Simulation summary

OSG (SiCOH) with one methyl group per Si atom (modeled as Si₂₂C₂₂O₃₃H₆₆), reaction Si-O + HCl → Si-Cl + H-O of one molecule with one Si-O bond, at the TS for a typical Si–O bond with length 1.63 Å and Si–O–Si angle 145°, attacked Si having 3 O and 1 C neighbors, leaving O having 2 Si by r²SCAN+rVV10 (remark: the glass is a bond-switching model) -> Si(attacked)–O(leaving) distance 2.02 Å, distance of the molecule's chlorine atom from the attacked silicon atom 2.41 Å, interatomic distance between the reacting molecule's Cl and the migrating H 1.93 Å, separation between the departing oxygen and the hydrogen being transferred 1.00 Å
(2×1)-reconstructed Si(100) carrying one H on every dimer atom, etch step (*Si)SiF3 + HF(g) → *SiH + SiF4(g) (HF breaking the last Si-Si back bond; once the site has reacted with 2 HF), simulation cell with a 1.18 nm² cross-section parallel to the surface by transition-state theory on RPBE//r²SCAN+rVV10 (remark: r2SCAN+rVV10 missed its lab check on barriers) -> log10 r (r in s⁻¹ per free site) from the gas phase at 1 Torr, 25 °C -23.4, log10 r (r in s⁻¹ per free site) from the gas phase at 1 Torr, 250 °C -12.3, log10 r (r in s⁻¹ per free site) from the gas phase at 1 Torr, 600 °C -6.3
monoclinic hafnium(IV) oxide [P2₁/c], Ni(Hf), total magnetic moment 2 μB for q = 0 and 1 μB for q = -1 by r²SCAN + one-dimensional multiphonon theory with HSE06 coupling (remark: the spin is unsure; the host also self-traps holes; from an extrapolated curve; near or past the s-wave limit, so it only shows fast capture; such values missed their lab check badly, and real capture can be far faster) -> direct multiphonon hole capture cross-section at 300 K, charge state -1 2.9e-14 cm²
amorphous InGaZnO4 of low density (5.24 g/cm³), O atom (bonded to 3 In and 1 Ga; 2.30 Å from the defect) at interstitial H (charge -1; as H on metal; nearest metals Ga at 1.6 Å, In at 2.7 Å, Ga at 2.7 Å, Ga at 2.9 Å and Zn at 2.9 Å) by DFT-r2SCAN (remark: such values missed their lab check; a learned potential made the glass; usually not the lowest form at this charge) -> ¹⁷O C_Q 4.24 MHz, ηQ 0.46
gaseous LaOCl, name: chlorooxolanthanum by ωB97M-V//ωB97X-D3(BJ) (remark: not checked against measurements) -> vertical ionization potential 9.11 eV, ionization energy (adiabatic) 8.87 eV, electron affinity (vertical) 0.87 eV, EA_ad 0.88 eV, vertical photodetachment energy of the anion 1.00 eV
Ca₅Au₃ [I4/mcm], r2SCAN-relaxed structure by LAK + Boltzmann transport with a constant relaxation time (remark: the same calculation in r2SCAN missed its lab check on Hall coefficients for a constant mean free path; a component's sign depends on the scattering that is assumed) -> ordinary low-field Hall coefficient RH for B ∥ a at 295 K (negative for electrons) -10.3 ×10⁻¹⁰ m³/C, ordinary weak-field Hall coefficient at 295 K with the field along the c axis (negative for electron-like carriers) -2.48 ×10⁻¹⁰ m³/C, direction-averaged ordinary low-field Hall coefficient RH at 295 K (negative for electrons) -7.71 ×10⁻¹⁰ m³/C
gaseous RuBr, name: ruthenium monobromide by ωB97M-V without VV10//ωB97X-D3(BJ) -> total dipole moment 5.30 D
decomposition step of surface-bound cyclic C(CHCH₃)CHCH(O)CHCH to cyclic C(CCH₃)CHCH(O)CHCH plus adsorbed H on Ru(101̄1) by optB88-vdW//rev-vdW-DF2 (remark: the same calculation in rev-vdW-DF2 missed its lab check) -> ETS − EIS, with the adsorbed reactant as initial state 0.45 eV
gaseous WHF2⁻, triplet, anion of: difluorohydridotungsten by ωB97X-D3(BJ) (remark: a ground state's spin is unsure) -> interatomic distance d(W-H) 1.715 Å, minimum center–ligand bond length r(W–F) 1.918 Å, maximum W–F distance (central atom to ligand) 1.948 Å, ∠F–W–F 158 deg, smallest angle subtended at tungsten by its fluorine and hydrogen neighbours 82 deg, widest angle at tungsten between W–F and W–H bonds 120 deg
Si-Si oxidation step for Si in NH₃/H₂O₂/H2O solution (cluster model: Si(SiH₃)F₂-SiH₃), 3 extra waters included explicitly, relative to the preassociated etchant at 1 M, multistep oxidation path by PBE0-D3(BJ)/SMD//B3LYP-D4 (remark: this method missed its lab check) -> G(reactant complex) − G(separated reactants) at 25 °C 24.7 kJ/mol, ΔG‡(TS1) vs. separated reactants (Si–O formation + H transfer, 25 °C) 24.5 kJ/mol, ΔG of the adduct intermediate with respect to the separate reactants at 25 °C -6.1 kJ/mol, relative Gibbs energy of TS2 at 25 °C (forming Si–O, breaking Si–Si and O–O, separated reactants = 0) 11.9 kJ/mol, ΔG(separated reactants → product complex) at 25 °C -532.3 kJ/mol
gaseous OsO2Cl2, name: dichlorodioxoosmium by ωB97M-V//ωB97X-D3(BJ) -> change in cation energy upon geometry optimization from the neutral structure -0.32 eV, anion relaxation energy (E_relaxed − E_neutral geometry) -0.39 eV
gas-phase dissociative ionization e⁻ + iPrNH2 → CH3CHNH2 + CH3⁺ + 2 e⁻, parent molecule: isopropylamine by PBE0-D3(BJ)//ωB97X-D3(BJ) -> reaction threshold energy from thermochemistry at 0 K 13.33 eV
S substituting for Al at the metastable form of the coincidence interface of IrAl(110) with O-terminated α-quartz SiO2(0001), substituting for Al 0.8 Å from the interface plane, one solute atom per 1.27 nm², matched at 10:6 surface cells, rotated by 0°, SiO2 strained by 1.4% and -0.6% by DFT-r2SCAN (remark: not checked against measurements; an idealized interface, with no sites tried inside the SiO2; the partner has distorted; the clean interface may be only metastable; the host has moments that may be an artifact; the solute relaxes over 1 Å off that site) -> energy of the segregated solute minus that of the solute on a substitutional site in bulk IrAl -3.28 eV
NiAl (nickel monoaluminide) [Pm3̄m], pulled along [100] under a steady isostatic pressure of 4 GPa, otherwise free to deform, stress and strain zeroed after pressurization by DFT-PBEsol (remark: past the first instability in r2SCAN) -> tensile stress (true) at 40% extension 34.7 GPa, tensile stress (true) at 42.5% extension 37.5 GPa, tensile stress (true) at 45% extension 39.9 GPa, tensile stress (true) at 47.5% extension 42.1 GPa, tensile stress (true) at 50% extension 43.8 GPa, tensile stress (true) at 52.5% extension 45.2 GPa
SiC (carborundum) [F4̄3m], pure-edge Lomer dislocation with b = a/2⟨110⟩, Burgers vector 1/2⟨110⟩, line along ⟨110⟩, glide plane (001), core structure: 5/7 ring, dipole array with cores 15 Å apart by DFT-r2SCAN (remark: not checked against measurements; the crystal between the cell's cores is strongly sheared) -> minimum Si-C bond length in the C core 1.79 Å, longest Si–C bond length in the C dislocation core 2.07 Å, length of the C-C bond at the C dislocation core 1.64 Å
WOI₂/W(110) adsorption system by r²SCAN+rVV10//rev-vdW-DF2 (remark: the same calculation in rev-vdW-DF2 missed its lab check on binding energies; some starts fell apart, so it may be short-lived) -> harmonic Gibbs free energy of adsorption at 10 Pa and 200 °C -4.93 eV, harmonic Gibbs free energy of adsorption at 10 Pa and 300 °C -4.62 eV, harmonic Gibbs free energy of adsorption at 10 Pa and 400 °C -4.32 eV
non-crystalline In-Ga oxide of metal composition In:Ga = 1:5, Ga atom (neighbours O at 1.94, 1.94, 1.98, 1.98 and 2.00 Å; nearest metal Ga at 2.91 Å; 2.5 Å from the defect) at an O vacancy (charge +2; the missing O was bonded to 3 Ga; nearest metals Ga at 2.0 Å, Ga at 2.1 Å, Ga at 2.5 Å, In at 3.0 Å and Ga at 3.3 Å) by HSE06 on r²SCAN geometries (remark: such values missed their lab check; a learned potential made the glass) -> ⁷¹Ga C_Q 24.5 MHz, ηQ 0.05
gas-phase dissociation AlMe2(nBu)⁻ → AlMe2 + nBu⁻ by ωB97M-V//ωB97X-D3(BJ) (remark: not checked against measurements; the ion is at best metastable) -> dissociation energy (T = 0 K) 3.34 eV
Ti₅Si₃ (pentatitanium trisilicide) [P6₃/mcm], Naᵢ by DFT-r2SCAN (remark: not checked against measurements) -> dissolution energy of Na, referenced to bulk Na 3.71 eV
homogeneous gas-phase protolytic reaction between WOF₄ and HCl producing WOClF₃ and HF by transition-state theory with Eckart tunneling on CCSD(T)//ωB97X-D3(BJ) (remark: the same calculation in ωB97M-V missed its lab check on rates; its basis overbinds saddles with such heavy atoms, so the barrier is probably too low) -> decadic logarithm of the reaction rate constant in cm³ per molecule per second at 100 °C in the high-pressure limit -20.2, decadic logarithm of the reaction rate constant in cm³ per molecule per second at 200 °C in the high-pressure limit -18.7, decadic logarithm of the reaction rate constant in cm³ per molecule per second at 300 °C in the high-pressure limit -17.7, decadic logarithm of the reaction rate constant in cm³ per molecule per second at 400 °C in the high-pressure limit -17.0
vacuum-separated Hf₀.₅Zr₀.₅O₂ (110) slab containing 2 cation planes and constructed from the tetragonal structure (space group P42/nmc), indexed on a 3.6 × 3.6 × 5.2 Å cell, Hf and Zr in alternate planes, in-plane lattice relaxed, with areas as cut, bare, held to its symmetry by r²SCAN+rVV10 (remark: not checked against measurements; the film left that phase as it relaxed, and what it became depends on the search) -> mean cation–anion bond length in cation layer 1 (numbered from the surface, average of the two faces) 2.110 Å
non-crystalline In-Zn oxide of metal composition In:Zn = 1:5, O atom (bonded to 4 Zn; 3.47 Å from the defect) at an O vacancy (charge +2; the missing O was bonded to 4 Zn; nearest metals Zn at 2.0 Å, Zn at 2.4 Å, Zn at 2.4 Å, Zn at 2.5 Å and Zn at 3.2 Å) by HSE06 on r²SCAN geometries (remark: such values missed their lab check; a learned potential made the glass; includes a lasting rearrangement of the glass) -> ¹⁷O C_Q 1.89 MHz
amorphous silicon oxycarbide with 9% C and no H (modelled as Si42C10O64), one N2 molecule, at one cell's bottleneck, in a ring of 6 Si, 1 C and 5 O atoms, centred 1.73 Å from the nearest atom of the undisturbed glass, closest contact N to O 2.29 Å by rev-vdW-DF2 on r²SCAN+rVV10 geometries (remark: not checked against measurements; the glass is a bond-switching model; for the intact gas, which may also react with the glass) -> activation energy for permeation, from the gas phase to the top of the easiest path through the glass 2.89 eV, activation energy for diffusion, from the most stable site to the top of the easiest path through the glass 3.20 eV
gaseous SiOF(OH), name: fluoro(hydroxo)oxosilicon by ωB97X-D3(BJ) -> ZPVE 0.587 eV, lowest vibrational frequency in the harmonic approximation 323 cm⁻¹, highest ν_harm 3890 cm⁻¹
substitutional Mo on the Hf site in amorphous Hf₄₁Si₁₁N₄₈, averaged over sites by PBEsol on r²SCAN geometries (remark: not checked against measurements; a learned potential made the glass; some hops differ from the host atom's; sites were chosen for an easy hop of the host's atom) -> binding energy to a neighboring Hf vacancy (positive = attractive) -0.27 eV
Y-doped tetragonal (P42/nmc) HfO₂ with Y on 6.25% of cation sites and compensating vacancies on 1.56% of O sites, epitaxial constraint: polar phase (001), biaxial strain -2%, orientation of lowest energy for this phase, 1 SQS, Hf₃₀Y₂O₆₃ by DFT (LDA) (remark: not checked against measurements) -> mean optical dielectric constant 5.17
the first transition state in the aqueous cleavage of the Si-N bond of Si(OH)3-NH2 (a cluster model of silicon nitride) by F⁻, no further explicit waters, etchant at 1 mol/L, associative path; at this point: Si-F forms by ωB97M-V/SMD//B3LYP-D4 -> Si-N Wiberg bond order (bond to the leaving group) 0.45, intrinsic atomic orbital partial charge on the central silicon atom 1.83 e, partial charge on the leaving nitrogen from intrinsic atomic orbital analysis -0.78 e, WBI of the forming Si–F bond 0.15
the gas-phase dissociation C6H5Cl⁻ (much stretched) → Ph + Cl⁻, parent molecule: chlorobenzene by ωB97M-V//ωB97X-D3(BJ) (remark: not checked against measurements; the ion is at best metastable) -> dissociation energy (T = 0 K) 0.27 eV
reaction SiH3OCH(CH2N(CH3)2)(CH3)* → dmap* + SiH3* on Ni/Si-terminated NiSi(010) (axes b < a < c), dmap: 1-dimethylamino-2-propoxide by harmonic transition-state theory on RPBE//rev-vdW-DF2 (remark: a pose with a barely broken bond is lower; the saddle has no imaginary mode on a rigid slab; the barrier may be too low, as DFT didn't follow the whole path; it probably has a faster way to split) -> log10 of the reverse rate coefficient in s⁻¹ per surface site at 300 °C, for unit coverages of the reacting species 3.7
α-quartz silicon(IV) oxide [P3₂21], C(Si)–Hᵢ complex, charge 0, spin 1/2, about C1 symmetry, nucleus: O with 1 C at 1.33 Å and 1 Si at 1.60 Å, 1.33 Å from the atom with the most spin by DD-PBE0 on HSE06 geometries (remark: this charge is never the stable one) -> isotropic ¹⁷O hyperfine constant A_iso -58.6 MHz, A_dip(¹⁷O) (A∥ = A_iso + 2A_dip) -15.2 MHz, ¹⁷O quadrupolar coupling constant CQ -10.5 MHz, atomic spin population (Voronoi partitioning) 0.087 electrons
reaction TiCl4* + Al* → TiCl3* + AlCl* on Al-terminated γ-TiAl(110) by RPBE//rev-vdW-DF2 (remark: this method puts whole depositions too far uphill; may include the slab's own magnetism) -> reaction energy with each species adsorbed separately -0.64 eV
B-ditantalum pentoxide [C2/c], Ce(Ta), atoms exchanged with reservoirs of the pure elements by r²SCAN with HSE06 band edges (remark: not checked against measurements) -> energy of defect formation with the Fermi level at the gap centre 0.69 eV, equilibrium charge state for a mid-gap Fermi level -1 e